{"formula": "tetragonal CaNiGe", "sg": "P4/nmm, #129", "xc": "DFT-r2SCAN", "vibrational Helmholtz free energy at 50 K [meV/atom]": 29, "vibrational Helmholtz free energy at 100 K [meV/atom]": 25, "vibrational Helmholtz free energy at 200 K [meV/atom]": 6, "vibrational Helmholtz free energy at 298 K [meV/atom]": -25, "vibrational Helmholtz free energy at 600 K [meV/atom]": -162, "vibrational Helmholtz free energy at 1000 K [meV/atom]": -403}
{"formula": "cubic AlCr5Se8", "sg": "F-43m, #216", "xc": "DFT-r2SCAN", "vibrational Helmholtz free energy at 50 K [meV/atom]": 34, "vibrational Helmholtz free energy at 100 K [meV/atom]": 31, "vibrational Helmholtz free energy at 200 K [meV/atom]": 14, "vibrational Helmholtz free energy at 298 K [meV/atom]": -14, "vibrational Helmholtz free energy at 600 K [meV/atom]": -141, "vibrational Helmholtz free energy at 1000 K [meV/atom]": -369}
{"formula": "luzonite-type In3GaAs4", "sg": "P-43m, #215", "xc": "r2SCAN+rVV10", "vibrational Helmholtz free energy at 50 K [meV/atom]": 28, "vibrational Helmholtz free energy at 100 K [meV/atom]": 23, "vibrational Helmholtz free energy at 200 K [meV/atom]": 1, "vibrational Helmholtz free energy at 298 K [meV/atom]": -33, "vibrational Helmholtz free energy at 600 K [meV/atom]": -177, "vibrational Helmholtz free energy at 1000 K [meV/atom]": -429}
{"formula": "Sr3Ir4Ga4", "sg": "I-43m", "xc": "DFT-r2SCAN", "vibrational Helmholtz free energy at 50 K [meV/atom]": 24, "vibrational Helmholtz free energy at 100 K [meV/atom]": 18, "vibrational Helmholtz free energy at 200 K [meV/atom]": -6, "vibrational Helmholtz free energy at 298 K [meV/atom]": -41, "vibrational Helmholtz free energy at 600 K [meV/atom]": -194, "vibrational Helmholtz free energy at 1000 K [meV/atom]": -456}
{"formula": "tetragonal Ta2RuPtSn2", "sg": "I-42d, #122", "xc": "DFT-r2SCAN", "vibrational Helmholtz free energy at 50 K [meV/atom]": 29, "vibrational Helmholtz free energy at 100 K [meV/atom]": 25, "vibrational Helmholtz free energy at 200 K [meV/atom]": 6, "vibrational Helmholtz free energy at 298 K [meV/atom]": -25, "vibrational Helmholtz free energy at 600 K [meV/atom]": -162, "vibrational Helmholtz free energy at 1000 K [meV/atom]": -403}
{"formula": "Fe11O12", "sg": "P-1", "xc": "r2SCAN+U", "vibrational Helmholtz free energy at 50 K [meV/atom]": 56, "vibrational Helmholtz free energy at 100 K [meV/atom]": 54, "vibrational Helmholtz free energy at 200 K [meV/atom]": 45, "vibrational Helmholtz free energy at 298 K [meV/atom]": 28, "vibrational Helmholtz free energy at 600 K [meV/atom]": -64, "vibrational Helmholtz free energy at 1000 K [meV/atom]": -243}
{"formula": "trigonal MnTiTeO6", "sg": "P-31c, #163", "xc": "r2SCAN+U", "vibrational Helmholtz free energy at 50 K [meV/atom]": 72, "vibrational Helmholtz free energy at 100 K [meV/atom]": 71, "vibrational Helmholtz free energy at 200 K [meV/atom]": 63, "vibrational Helmholtz free energy at 298 K [meV/atom]": 48, "vibrational Helmholtz free energy at 600 K [meV/atom]": -32, "vibrational Helmholtz free energy at 1000 K [meV/atom]": -192}
{"formula": "antifluorite Na2Te", "xc": "r2SCAN+rVV10", "vibrational Helmholtz free energy at 50 K [meV/atom]": 22, "vibrational Helmholtz free energy at 100 K [meV/atom]": 16, "vibrational Helmholtz free energy at 200 K [meV/atom]": -9, "vibrational Helmholtz free energy at 298 K [meV/atom]": -45, "vibrational Helmholtz free energy at 600 K [meV/atom]": -202, "vibrational Helmholtz free energy at 1000 K [meV/atom]": -469}
{"formula": "orthorhombic La2GaSbO7", "sg": "Imma, #74", "xc": "DFT-r2SCAN", "vibrational Helmholtz free energy at 50 K [meV/atom]": 61, "vibrational Helmholtz free energy at 100 K [meV/atom]": 59, "vibrational Helmholtz free energy at 200 K [meV/atom]": 49, "vibrational Helmholtz free energy at 298 K [meV/atom]": 32, "vibrational Helmholtz free energy at 600 K [meV/atom]": -60, "vibrational Helmholtz free energy at 1000 K [meV/atom]": -237}
{"formula": "orthorhombic Sr4RhNbO8", "sg": "Cmmm, #65", "xc": "DFT-r2SCAN", "vibrational Helmholtz free energy at 50 K [meV/atom]": 56, "vibrational Helmholtz free energy at 100 K [meV/atom]": 54, "vibrational Helmholtz free energy at 200 K [meV/atom]": 42, "vibrational Helmholtz free energy at 298 K [meV/atom]": 21, "vibrational Helmholtz free energy at 600 K [meV/atom]": -80, "vibrational Helmholtz free energy at 1000 K [meV/atom]": -270}
{"formula": "MgSnF4", "sg": "P-1", "xc": "DFT-r2SCAN", "vibrational Helmholtz free energy at 50 K [meV/atom]": 47, "vibrational Helmholtz free energy at 100 K [meV/atom]": 44, "vibrational Helmholtz free energy at 200 K [meV/atom]": 31, "vibrational Helmholtz free energy at 298 K [meV/atom]": 8, "vibrational Helmholtz free energy at 600 K [meV/atom]": -102, "vibrational Helmholtz free energy at 1000 K [meV/atom]": -304}
{"formula": "rhombohedral MnSc2HfS6", "sg": "R3, #146", "xc": "DFT-r2SCAN", "vibrational Helmholtz free energy at 50 K [meV/atom]": 38, "vibrational Helmholtz free energy at 100 K [meV/atom]": 35, "vibrational Helmholtz free energy at 200 K [meV/atom]": 20, "vibrational Helmholtz free energy at 298 K [meV/atom]": -6, "vibrational Helmholtz free energy at 600 K [meV/atom]": -125, "vibrational Helmholtz free energy at 1000 K [meV/atom]": -343}